Computed values

optB88-vdW//rev-vdW-DF2 predicts that the elementary step N2H4* → NH2NH* + H* on F-covered Ru(0001) with 11.8 preadsorbed F atoms per nm² (cell cross-section 1.02 nm^2) (remark: the same calculation in rev-vdW-DF2 missed its lab check on clean surfaces' barriers; the barrier may be too high, as the path starts above the reactants' lowest state) has a barrier height from the adsorbed reactant to the transition state of 2.35 eV, an E_TS − E(separately adsorbed products) of 1.19 eV and a transition-state energy relative to that on the clean surface, both referenced to the gas phase of 0.10 eV. optB88-vdW//rev-vdW-DF2 gives the reaction CCF* → CF* + C* on Ir(100) (remark: the same calculation in rev-vdW-DF2 missed its lab check) a barrier height from the adsorbed reactant to the transition state of 1.05 eV. rev-vdW-DF2 gives the dissociation of adsorbed Al(CH3)2Cl into adsorbed Al(CH3)Cl and CH3 on the Al/Ni-terminated NiAl(110) surface already bearing 7.5 CH3 per nm² (cell cross-section 0.94 nm^2) (remark: this method missed its lab check on clean surfaces' barriers; an adsorbed state may be short-lived; the layer has a lower arrangement that the search missed; the barrier may be far too high, as the path may not begin at the reactant's lowest pose; the saddle has no imaginary mode on a rigid slab; the layer rearranges into a higher form than its reference, and a lower one may exist) a barrier height from the adsorbed reactant to the transition state of 1.07 eV. rev-vdW-DF2 predicts that the elementary step MoO2Br2* → MoO2Br* + Br* on Al-covered Mo(110) with 14.3 preadsorbed Al atoms per nm² (cell cross-section 1.12 nm^2) (remark: this method missed its lab check on clean surfaces' barriers; an adsorbed state may be short-lived; it may split as it lands) has a barrier height from the adsorbed reactant to the transition state of 0.18 eV. r2SCAN+rVV10//rev-vdW-DF2 gives the elementary step N2H4* → NH2NH* + H* on Rh(211) precovered with 1.7 cyclopentadienyl groups per nm² (cell cross-section 1.78 nm^2) (remark: the same calculation in rev-vdW-DF2 missed its lab check on clean surfaces' barriers; the search may have missed a lower arrangement of the layer; the slab's lower magnetic state isn't used) a barrier height from the adsorbed reactant to the transition state of 0.67 eV and an E_TS − E(separately adsorbed products) of 1.20 eV. rev-vdW-DF2 predicts that HfBr* → Hf* + Br* on HfN(100) (Hf/N termination) (remark: this method missed its lab check) has a barrier height from the adsorbed reactant to the transition state of 0.63 eV. optB88-vdW//rev-vdW-DF2 gives dissociation of adsorbed SiH3CH3 into SiH2CH3* and H* on Si-terminated CoSi2(111) bearing 0.7 ⁱPr-DAD per nm² (1.49 nm² cell, iPr-dad: 1,4-diisopropyl-1,4-diazabutadiene) (remark: the same calculation in rev-vdW-DF2 missed its lab check on clean surfaces' barriers; DFT didn't follow the whole path; an earlier saddle may be higher) a barrier height from the adsorbed reactant to the transition state of 0.24 eV and an E_TS − E(separately adsorbed products) of 0.96 eV. RPBE//rev-vdW-DF2 predicts that the elementary step CH2CHCH2* + * → CH2CHCH* + H* on Ni2Al3(10-11) with Al termination has a barrier height from the adsorbed reactant to the transition state of 1.32 eV. r2SCAN+rVV10//rev-vdW-DF2 gives the reaction Al(C2H5)(EtCp)* → Al(EtCp)* + C2H5* on Al/Ru-terminated RuAl(110) (remark: the same calculation in rev-vdW-DF2 missed its lab check; an adsorbate's ring lies on the surface, and has nearly left its metal; the slab's lower magnetic state isn't used) a barrier height from the adsorbed reactant to the transition state of 0.57 eV. RPBE//rev-vdW-DF2 predicts that the CH3NCH2* → CH3NCH* + H* step on the (101) face of Al/Cu-terminated θ-CuAl2 has a barrier height from the adsorbed reactant to the transition state of 0.99 eV and a transition-state energy referenced to the vapor-phase reactant of 0.30 eV. rev-vdW-DF2 gives the splitting of surface-bound TiBr4 into surface-bound TiBr3 and one bromine adatom on the Si termination of C54-TiSi2(111) precovered with CH3 at an areal density of 8.8 nm⁻² (cell cross-section 1.36 nm^2) (remark: this method missed its lab check on clean surfaces' barriers; the surface itself rearranges; the layer rearranges into a higher form than its reference, and a lower one may exist; may include a further rebuilding of the surface) a barrier height from the adsorbed reactant to the transition state of 1.50 eV and a transition-state energy referenced to the vapor-phase reactant of 0.98 eV. rev-vdW-DF2 predicts that the reaction CH3CHCHC* → CH2CHCHC* + H* on Si-terminated HfSi(210) (axes b < c < a) (remark: this method missed its lab check) has a barrier height from the adsorbed reactant to the transition state of 0.86 eV. RPBE//rev-vdW-DF2 gives H loss from SiH4* to give SiH3* and H* on the Si-terminated (112) facet of tetragonal-phase MoSi2 already carrying 16.9 F adatoms per nm² (cell cross-section 1.24 nm^2) (remark: the surface itself rearranges; the layer has a lower arrangement that the search missed; the layer rearranges into a higher form than its reference, and a lower one may exist; may include a further rebuilding of the surface; the reactant is unbound in this method, so this means little) a barrier height from the adsorbed reactant to the transition state of 2.36 eV. rev-vdW-DF2 predicts that the reaction AlH3(N(CH3)3)* → AlH3* + N(CH3)3* on Al/Sc-terminated Al3Sc(111) precovered with 6.9 Cl per nm² (1.16 nm² cell) (remark: this method missed its lab check on clean surfaces' barriers; an adsorbed state may be short-lived; it may split as it lands; only an estimate, as no saddle converged) has a barrier height from the adsorbed reactant to the transition state of 0.72 eV. optB88-vdW//rev-vdW-DF2 gives the bond-breaking step that turns adsorbed CH2CHCC into adsorbed CHCHCC plus hydrogen adatom on Si/Ti-terminated Ti5Si3(0001) (remark: the same calculation in rev-vdW-DF2 missed its lab check; the program warned about an electronic state) a barrier height from the adsorbed reactant to the transition state of 1.14 eV. optB88-vdW//rev-vdW-DF2 gives CH2CH* → CH2* + CH* on aluminum-terminated D0₂₃-phase ZrAl3(110) (remark: the same calculation in rev-vdW-DF2 missed its lab check) a barrier height from the adsorbed reactant to the transition state of 1.20 eV.